Calculated properties

[HSE06@PBE] CsBaI3 (Pnma), -1.5% uniaxial strain along [001]: theoretical smallest direct gap = 4.707 eV